Computed values

According to PBEsol, the band of the rock of CH2 bonded to C and Zn (mixed with the motion of the slab's own bonds; one mode per cell) at the reacting site after the step O-SiMe3* + ZnEt2 → O-ZnEt* + SiMe3Et (earlier: SiMe3(NMe2) binds at O-H and loses NMe2 as HNMe2) on OH-terminated α-cristobalite SiO2(101) with 4.9 single Si-OH groups per nm² (1.6 nm² cell) (remark: not checked against measurements; the product may have lower forms; less sure, as it couples to atoms that were held; rough, from few k-points) has an integrated IR absorption intensity per cell, summed over both in-plane polarisations of 21 km/mol.
According to r2SCAN, a freestanding 1.96-nm-thick (111)-oriented thin film of Al2Sc [Fd-3m] (17 atomic layers, both faces Al-terminated and cut 1.64 Å above the next Sc layer, 300 K, current along [10-1], by projection on atomic spheres) has a layer-resolved ballistic conductance fraction (layer 7 from the top, Al plane) of 0.8 %, a layer-resolved ballistic conductance fraction (layer 8 from the top, Sc plane) of 10.0 %, a layer-resolved ballistic conductance fraction (layer 9 from the top, Al plane) of 2.5 %, a layer-resolved ballistic conductance fraction (layer 10 from the top, Sc plane) of 10.0 %, a layer-resolved ballistic conductance fraction (layer 11 from the top, Al plane) of 0.8 % and a layer-resolved ballistic conductance fraction (layer 12 from the top, Sc plane) of 9.5 %.
At the transition-state theory on RPBE with r²SCAN+rVV10's prefactor level, a single Ti adatom on Cu(110) under 3% of biaxial compression (remark: not checked against measurements; the adatom is metastable, as it's lower once it enters or rearranges the surface; only a scale, as the barrier is under 3 kT) shows a k_hop per path along the easiest direction (T = 250 °C) of 1.7e+11 s⁻¹ and a k_hop per path along the easiest direction (T = 400 °C) of 3.1e+11 s⁻¹.
At the r2SCAN level, NiSi2 [Fm-3m] (fluorite-type structure, in tension along [100], other stresses relaxed) (remark: past the first instability in r2SCAN) shows a separation of the neighboring silicon atoms pulled apart most under tensile loading to 55% strain of 4.172 Å, a separation of the neighboring silicon atoms pulled apart most under tensile loading to 57.5% strain of 4.240 Å, a separation of the neighboring silicon atoms pulled apart most under tensile loading to 60% strain of 4.307 Å, a separation of the neighboring silicon atoms pulled apart most under tensile loading to 62.5% strain of 4.374 Å, a separation of the neighboring silicon atoms pulled apart most under tensile loading to 65% strain of 4.442 Å and a separation of the neighboring silicon atoms pulled apart most under tensile loading to 67.5% strain of 4.509 Å.
At the r²SCAN-D4//ωB97X-D3(BJ) level, the gas-phase dissociation CrO2(OH)(OiPr) → CrO2(OH) + OiPr (remark: not checked against measurements; the double hybrid and the other functionals disagree) shows a dissociation energy at 0 K of 3.47 eV.
At the PBEsol (partly with r²SCAN force constants) + T-matrix and Boltzmann transport level, Ni on B's site in cubic BAs [F-43m] (charge +1, no free-carrier scattering, 1e20 defects/cm³) (remark: the same calculation in r2SCAN missed its lab check on dopants that give free carriers; rough, as its electronic state depends on the k-points; the force constants are rough; sensitive to a small gap between the defect's levels) shows a lattice thermal conductivity κ_L at 300 K for a boundary mean free path of 20 nm of 15.8 W/(m K), a lattice thermal conductivity κ_L at 300 K for a boundary mean free path of 100 nm of 34.8 W/(m K) and a lattice thermal conductivity κ_L at 300 K for a boundary mean free path of 1000 nm of 54.6 W/(m K).
At the LAK on r²SCAN geometries level, a Ga atom (neighbours O at 1.83, 1.83 and 1.85 Å; H at 1.62 Å; nearest metal Ga at 2.97 Å; 1.62 Å from the defect) at an O vacancy holding two H (charge 0; as two H on metals; the missing O was bonded to 1 In and 3 Zn; nearest metals Zn at 1.8 Å, In at 1.9 Å, Zn at 2.0 Å, Zn at 3.2 Å and Zn at 3.2 Å) in amorphous InGaZnO4 of low density (4.75 g/cm³) (remark: such values missed their lab check; a learned potential made the glass; includes a lasting rearrangement of the glass; the sign means little, as η is near 1) shows a C_Q(⁷¹Ga) of -5.2 MHz and a quadrupolar asymmetry parameter η_Q of 0.94.
According to RPBE, a single Cu adatom on Au(111) under 1.5% of biaxial tension (remark: not checked against measurements) has a lowest hopping diffusion barrier of 0.095 eV and an E_a for exchange with a surface atom of 0.448 eV.
At the PBEsol on HSE06 geometries level, N_P-O_P in zinc-blende InP [F-43m] (charge 0, spin 1/2, about Cs symmetry, nucleus: P with 4 In at 2.55 to 2.63 Å, 2.63 Å from the atom with the most spin, mean of 2 alike) (remark: the isotropic part lacks core polarization; in a test radical the isotropic part was over 25% off the all-electron value) shows an isotropic ³¹P hyperfine coupling constant of 135 MHz and an axial hyperfine parameter b of phosphorus-31 (with A∥ = a + 2b) of 18.6 MHz.
At the LAK on r²SCAN geometries level, a Zn atom (bonded to 4 O; 3.79 Å from the defect) at interstitial H (charge -1; as H on metal; nearest metals Zn at 1.7 Å, Ga at 1.8 Å, Zn at 2.2 Å, Zn at 3.0 Å and Zn at 3.1 Å) in amorphous Ga-Zn-O with Ga:Zn = 1:5 (remark: such values missed their lab check; a learned potential made the glass; usually not the lowest form at this charge) shows a zinc-67 quadrupolar coupling C_Q of -15.1 MHz.
According to HSE06+rVV10 on r²SCAN+rVV10 geometries, one Nb atom on free-standing monolayer 1H-MoS2 with Nb in place of one Mo (where it lands, in a periodic sheet of 81 atoms) has a highest occupied eigenvalue aligned to the electrostatic vacuum potential on the atom's side of -4.56 eV and a LUMO energy relative to the vacuum level on the atom's side of -3.78 eV.
According to transition-state theory on r²SCAN+rVV10, the reaction La-O + NH3 → La-NH2 + H-O of one molecule with one La-O bond in La2Si2O7 (amorphous) (at one 2.68 Å bond picked as typical, with the attacked La bonded to 7 O, and the leaving O to 1 Si and 3 La at angles of 88°, 102° and 105° to the bond) (remark: not checked against measurements; a learned potential made the glass; other bonds change too; may be several orders of magnitude too high; the search is unsure in glasses with a metal; rough, as the saddle's unstable mode wasn't resolved; a higher saddle may lie on the way; no tunnelling or back reaction) has a base-10 logarithm of the unimolecular rate constant in s⁻¹ for reaction of the pre-reactive complex at 25 °C of 0.4.
At the B3LYP-D4/C-PCM level, the second transition state in the aqueous oxidation of the Si-Ge bond of SiH2(OH)-GeH3 (a cluster model of SiGe) by H2O2 with NH3 (3 further explicit waters, etchant at 1 mol/L, its parts already together, multistep oxidation; at this point: Ge-O forms, Si-Ge breaks, O-O breaks and H transfer) shows an interatomic distance r(Si-Ge) for the bond to the departing group of 2.551 Å and a magnitude of the imaginary frequency ν‡ of 303 cm-1.
At the HISS + one-dimensional multiphonon theory with HSE06 coupling level, Ti_In-Va_In in bixbyite In2O3 [Ia-3] (on the In site with 6 O neighbours at a mean 2.18 Å and the In site with 6 O neighbours at a mean 2.19 Å, net spin 2 μB at charge +2 and 1 μB at charge +1) (remark: the same atoms are lower as another defect; other routes probably dominate; such values missed their lab check badly, and real capture can be far faster) shows an electron-capture cross section of the +2 charge state at 300 K, direct multiphonon process of 2.7e-17 cm².
At the HISS level, Zn on Al's site near the interface of amorphous Al2O3 on amorphous InGaZnO4 (4.9 Å into the amorphous Al2O3 from interface 2, at a site bonded to 5 O) (remark: one site in one model; involves a charge at which the stack's own anions bond to each other; the same calculation in HSE06 missed its lab check) shows a +1/0 CTL referenced to the VBM of amorphous InGaZnO4 of 1.49 eV.
According to HSE06, V_O near the a-La2O3/a-SiO2 interface (1.2 Å into the amorphous SiO2 from interface 1, total charge 0, reaction: Si-Si + H2O → Si-OH + H-Si) (remark: one path at one site in one model; the reactants have a lower arrangement; not checked against measurements) has a formation energy of the initial state from the neutral site and gas-phase H2O of -0.06 eV.
According to r²SCAN-D4/SMD//B3LYP-D4, the W(O)2(OH)(NHW(O)2(OH)) → W(O)2(OH)(OP(O)(OH)2) step in water (H3PO4 consumed, W(O)2(OH)(NH2) produced) (undissociated molecules at 1 mol/L in pure water, no explicit solvent) (remark: checked against only a few measurements) has a G(products) − G(reactants) at 25 °C of -41.3 kJ/mol.
At the PBEsol ΔSCF on r²SCAN+rVV10 geometries level, a C atom (in C4H10O2Sb; bonded to 2 H, O and C; one of 2 alike) of the adsorbed product of the step Si-H* + Sb(OEt)3 → Si-Sb(OEt)2* + EtOH on Si(100)-(2×1), with one H on each dimer atom (coverage 0.85 per nm²) (remark: its lab check passed, but had no case like this; the product may have lower forms; less sure, as electrons probably drifted into a level that the hole pulls down) shows an E_B(C 1s) (adsorbate-free surface E_vac = 0, calibrated to one experimental line) of 290.60 eV.
According to DD-r²SCAN, Mg_Ga-Si_Ga in β-Ga2O3 (in its lowest form at each charge) (remark: not checked against measurements) has a lowest eigenvalue of the elastic dipole tensor in charge state 0 (positive for lattice expansion) of -4.4 eV, a middle principal value of the elastic dipole tensor P_ij at q = 0 (positive = expands the crystal) of -2.2 eV and an elastic dipole tensor, max. principal value (q = 0, > 0 for expansion) of -0.6 eV.
At the PBEsol on HSE06 geometries level, W on Hf's site next to interstitial H in monoclinic HfO2 [P21/c] (charge +1, spin 1, about C1 symmetry, nucleus: O with 1 W at 2.12 Å and 3 Hf at 2.15 to 2.27 Å, 2.12 Å from the atom with the most spin) shows an a_iso(¹⁷O) of 0.04 MHz, an electron–nuclear dipolar coupling constant T for ¹⁷O (A∥ = A_iso + 2T) of -2.90 MHz, a ¹⁷O quadrupole coupling constant of -1.85 MHz and a site spin magnetisation (Voronoi-cell integration) of 0.067 electrons.
At the BEEF-vdW on rev-vdW-DF2 geometries level, an ordered monolayer of the phosphonic acid C12H27O3P (R-PO(OH)2 → RPO3H* + ½ H2, R = dodecyl) on unpassivated (001) face of β-Mo2N (3.69 molecules per nm², 2 per cell) (remark: not checked against measurements; r2SCAN+rVV10's magnetism here may be an artefact) shows a work function of the surface without the monolayer of 4.06 eV.
At the DD-RSH-CAM level, Sn_P in ordered In0.5Al0.5P [P-4m2] (remark: this method missed its lab check on levels) shows a no-phonon line energy for electron trapping by the defect in charge state 0 of 1.36 eV, a reorganisation energy λ for electron capture by a centre of charge 0 of 0.29 eV, an average phonon energy for electron capture in charge state 0 of 28 meV, a lower bound on the Huang–Rhys factor S for electron capture in charge state 0 of 10.4, a classical barrier height E_b for radiationless electron capture at defect charge 0 of 0.96 eV and an E_em (radiative e⁻ capture, initial charge 0) of 1.06 eV.
According to HSE06 on r²SCAN geometries, an O atom (bonded to 1 In, 1 Ga and 1 Zn; 2.67 Å from the defect) at an O vacancy holding one H (charge +1; as H on metal; the missing O was bonded to 1 In, 2 Ga and 1 Zn; nearest metals Ga at 1.8 Å, Zn at 2.2 Å, In at 2.4 Å, Ga at 3.1 Å and Zn at 3.5 Å) in amorphous indium gallium zinc oxide with an atomic ratio of In:Ga:Zn = 2:3:1 (remark: such values missed their lab check; a learned potential made the glass; includes a lasting rearrangement of the glass) has a ¹⁷O quadrupolar coupling constant C_Q of 5.57 MHz.
At the RPBE on r²SCAN geometries level, iron diffusing interstitially in NW [Pm-3m] shows a local magnetic moment on Fe in the transition state of 0.41 μ_B.
According to HSE06 on r²SCAN geometries, an In atom (bonded to 6 O at 2.08 to 2.27 Å) in amorphous indium gallium zinc oxide with an atomic ratio of In:Ga:Zn = 4:1:1 (defect-free, quenched sample 6) (remark: such values missed their lab check, which had only other elements; a learned potential made the glass) has a C_Q (e²qQ/h) of ¹¹⁵In of -131 MHz.
According to r²SCAN+rVV10//rev-vdW-DF2, the reaction Ir(MeCp)(cod)* → Ir(cyclo[CCH2CH2CHCHCH2CH2CH])(MeCp)* + H* on Ir(111) precovered with 3.7 N per nm² (1.61 nm² cell, cod: 1,5-cyclooctadiene) (remark: the same calculation in rev-vdW-DF2 missed its lab check on clean surfaces' barriers; the clean surface's cell may differ in width; the clean surface's value is doubtful) has a difference in gas-referenced transition-state energy between the covered and clean surfaces (covered − clean) of 0.48 eV.
According to ωB97M-V/C-PCM//B3LYP-D4, NH4⁺-assisted Si–Ge cleavage by aqueous HF2⁻ in the SiH(OH)2-GeH3 model of SiGe (3 further explicit waters, etchant at 1 mol/L, its parts already together, associative path) (remark: this method missed its lab check) has a Gibbs free energy of the reactant complex relative to the separated reactants at 25 °C of 15.0 kJ/mol, a Gibbs free energy of the first transition state (Si-F bond formation) relative to the separated reactants at 25 °C of 60.6 kJ/mol, a Gibbs free energy of the first intermediate (adduct) relative to the separated reactants at 25 °C of 29.6 kJ/mol, a Gibbs free energy change ΔG on going from the separated reactants to the second TS (Si–Ge scission) at 25 °C of 53.7 kJ/mol, a Gibbs energy of the 2nd intermediate with respect to the infinitely separated reactants at 25 °C (bond ruptured, new group attached to the centre) of 23.8 kJ/mol and a free energy of the product complex with respect to the isolated reactants at 25 °C of -92.9 kJ/mol.
At the PBEsol level, GaSb [F-43m] (under a constant hydrostatic tension of 2 GPa, in tension along [100], other stresses relaxed, stress and strain counted from the hydrostatic state) shows a true stress at 30% elongation of 10.4 GPa.
At the HSE06 level, Si_Y in C-type O3Y2 (on the Y site with 6 O neighbours at a mean 2.28 Å, net spin 0 μB at charge +1 and 1 μB at charge 0) (remark: one charge is never the lowest (negative U)) shows a ΔQ (+1/0) of 2.59 amu^½ Å and a largest shift in atomic position between the relaxed +1 and 0 charge states of 0.14 Å.
According to rev-vdW-DF2, gaseous HfC8H24N4, the monomer of Hf2(NMe2)8 (from the crystal with space group C2/c, 2 formula units per primitive cell) has a lowest harmonic vibrational frequency of 9 cm-1.
According to r2SCAN, an O atom (bonded to 3 In and 1 Zn; to 2 In and 1 Zn without the defect; 3.60 Å from the defect) at interstitial H (charge -1; as a hydroxyl; nearest metals Zn at 2.3 Å, In at 2.5 Å, In at 2.7 Å, In at 2.8 Å and In at 2.9 Å) in amorphous In-Zn oxide (In:Zn = 2:1) (remark: not checked against measurements; a learned potential made the glass; it may ionize in a larger cell; metals trap two of the electrons, and in HSE06 such forms are almost never as stable as charge +1; without the cell's charged background, about 0.2 eV higher per unit of positive charge; with the core hole its sign may differ) has an initial-state O 1s core-level binding energy shift relative to the O average in the defect-free film of -0.23 eV and an initial-state chemical shift of the O 1s XPS binding energy from the same atom's defect-free value of -0.06 eV.
According to r2SCAN, Ni substituting for Co at the coincidence interface of Si-terminated CoSi2(111) with β-Si3N4(0001) (most stable site, one solute atom per 0.49 nm², matched at 4:1 surface cells, rotated by 0°, Si3N4 strained by -1.2% and -1.2%) (remark: an idealized interface, with no sites tried inside the Si3N4) has a solute-to-nearest-Si distance for the Ni solute of 2.29 Å, a Bader charge on the Ni solute atom of -0.81 e and a Voronoi polyhedral volume of the Ni solute atom of 12.7 Å³.